Calculated properties

According to HSE06 ΔSCF on r2SCAN+rVV10 geometries, a surface Hf atom (bonded to 6 O; 0.9 Å below the adsorbate-free surface's top heavy atom) beside reacted SiMe3Cl (split into C3H9Si (on O) and Cl (on Hf)) on bare monoclinic HfO2(001) (coverage 0.95 per nm²) (remark: its lab check passed, but had no case like this; the surface is metastable, as it has a lower form; its calibration, in a metal, may not carry over; other products may be lower; less sure for a transition metal in a compound) has a Hf 4f7/2 binding energy (referenced to the vacuum level of the adsorbate-free surface, calibrated to one measured line) of 22.12 eV.
According to HSE06 ΔSCF on r2SCAN+rVV10 geometries, a Hf atom (bonded to 4 Cl, and to O of the surface) of intact adsorbed HfCl4 on α-cristobalite SiO2(101) with 2.4 OSiMe3 and 2.4 OH per nm² (coverage 0.61 per nm²) (remark: its lab check passed, but had no case like this; one of several forms of this termination; its calibration, in a metal, may not carry over; less sure for a transition metal in a compound) has a Hf 4f7/2 binding energy (referenced to the vacuum level of the adsorbate-free surface, calibrated to one measured line) of 22.76 eV.